Simulation summary

When Ir3Se4 in R-3m is calculated with TM (remark: doubtful: it includes the strain energy of another functional's geometry), the formation enthalpy is 0.00 eV/atom.
When Nb2V2C3N in R-3m is calculated with vdW-DF2, the formation enthalpy is -0.58 eV/atom.
When Cd7S2SeTe4 in R3m, #160 is calculated with PBEsol, the formation enthalpy is -0.33 eV/atom.
We ran r2SCAN+rVV10 on Al3In3Sb4As2 in P3m1, #156 (remark: doubtful: it includes the strain energy of another functional's geometry) and found that its formation enthalpy is -0.25 eV/atom.
We ran PBEsol on B3AlNAs3 in P3m1, #156 and found that its formation enthalpy is 0.28 eV/atom.
We ran MS1 on AlInTeS5 in P1 (remark: doubtful: it includes the strain energy of another functional's geometry) and found that its formation enthalpy is -0.47 eV/atom.
When TiCo6Al6 in Immm, #71 is calculated with PET-OMat-S (machine-learned potential), the formation enthalpy is -0.40 eV/atom.
When PtAuS2 in P2/m, #10 is calculated with r²SCAN, the formation enthalpy is -0.28 eV/atom.
We ran HSE06 on niobium monoselenide in P-6m2, #187 (remark: doubtful: it includes the strain energy of another functional's geometry) and found that its formation enthalpy is -0.69 eV/atom.
We ran PET-MAD-S 1.6 (machine-learned potential) on LaPdAs in P-6m2, #187 and found that its formation enthalpy is -1.36 eV/atom.
When LiCuIn2Se4 in I-42m, #121 is calculated with PBEsol, the formation enthalpy is -0.62 eV/atom.
We ran r²SCAN on NbSiSe in P4/nmm, #129 (remark: doubtful: it includes the strain energy of another functional's geometry) and found that its formation enthalpy is -0.75 eV/atom.
When Sr2NaAuO4 in P4/mmm, #123 is calculated with RPA@r2SCAN, the formation enthalpy is -2.00 eV/atom.
When Nb6MoRu in Pmmm, #47 is calculated with HSE06 (remark: doubtful: it includes the strain energy of another functional's geometry), the formation enthalpy is -0.22 eV/atom.
We ran MACE-MPA-0+D3(BJ) (machine-learned potential) on Mg2NaAlSe4 in I-42m (remark: doubtful: it relaxed to a cell whose proportions differ from the given one's by over 8%) and found that its formation enthalpy is -1.13 eV/atom.
When Ag2IrBr6 in R-3, #148 is calculated with HSE06+D3(BJ), the formation enthalpy is -0.52 eV/atom.